InAlS3(11-20) surface (R3c), 6.3 Å thin film by PBE (remark: doubtful: it includes the strain energy of another functional's geometry) -> surface energy 0.4 J/m2
Ti2Pt2GeSi(11-20) surface (R3m), 6.2 Å thin film by MACE-MPA-0+D3(BJ) (machine-learned potential) -> surface energy 2.3 J/m2